Ba3Sc4O9 in R-3 by r²SCAN (remark: doubtful) → CBM effective mass 2.03 m_0
TiMo3Si2C6 in P3m1, +1.5% uniaxial strain along [0001], other dimensions held by r²SCAN → density of states N(E) averaged over approximately EF ± 0.4 eV 0.421 states/eV per atom, strain energy per atom 3.488 meV per atom, tension-positive uniaxial stress 5.988 GPa
In3Ga3Sb5P in Cm, #8 by r²SCAN → volume 30 Å3/atom
Fr2Rb6TeSe3 in Fmm2 by HSE → calculated energy band gap 2.3 eV
Ta5Pd2 in I4/mmm, #139, (001) biaxial strain, ε = +0.8% by LDA → density of states N(E) averaged over approximately EF ± 0.2 eV 0.846 states/eV per atom
Rb3K3Te2F2 in Fmmm by r2SCAN+D3(BJ)-ATM → formation enthalpy -2.0 eV atom⁻¹
Cu2ZnSiS2Se2 in Fmm2, #42 by LDA → orientationally averaged effective hole mass (harmonic average) 0.327 m_0, Voigt–Reuss–Hill shear modulus 36.20 GPa, polycrystalline Young's modulus (Hill) 95.59 GPa, isotropic Poisson ratio (VRH) 0.320, polycrystalline longitudinal sound velocity 5.275 km/s
Pd3Si in C2/m, #12 by PET-MAD-S 1.6 (machine-learned potential) → Voigt–Reuss–Hill shear modulus 46.50 GPa, polycrystalline Young's modulus (Hill) 126.3 GPa, largest normal-mode wavenumber at the simulation cell's Brillouin-zone center 358.6 cm^-1, isotropic Poisson ratio (VRH) 0.358, polycrystalline longitudinal sound velocity 4.596 km/s, transverse acoustic velocity vT in polycrystalline form 2.158 km/s